Formula  Case  Method  Remark  Force opposing the fragment's departure at 13.51 fs [eV/Å]  Force opposing the fragment's departure at 26.5 fs [eV/Å]  Force opposing the fragment's departure at 39.99 fs [eV/Å]  Force opposing the fragment's departure at 53.78 fs [eV/Å]  Force opposing the fragment's departure at 73.38 fs [eV/Å]  Force opposing the fragment's departure at 93.4 fs [eV/Å]
reconstructed bare monoclinic HfO2(001) with 0.9 nm⁻² of O sites then each taken by 2 Cl  recoil ejection of HfCl from the surface, outward-normal kick to HfCl (4× Hf-O surface bonds, Hf at −1.77 Å relative to the highest atom), 1.06 nm² cell area, 0 K, one trajectory, 20.65 eV recoil, fragment comprising the kicked atoms and ligands that remained bound to them, less any that dissociated  r²SCAN molecular dynamics  may be off, as the trajectory didn't conserve energy well  5.59  5.90  6.08  5.74  4.74  1.99